Calculated properties

When a Cl atom (in Cl2H2O2V; bonded to V) of the adsorbed product of the step O-VOCl2* + H2O → O-VCl2(OH)2* (earlier: VOCl3 binds at O-H and loses Cl as HCl) on hydroxylated α-cristobalite SiO2(101) (single silanols, 4.9 OH/nm²) (coverage 0.61 per nm²) is calculated with r2SCAN+rVV10 (remark: the product may have lower forms), the bond length d(Cl-V) is 2.13 angstrom and the z coordinate relative to the highest non-hydrogen atom of the slab without adsorbate is 3.1 angstrom.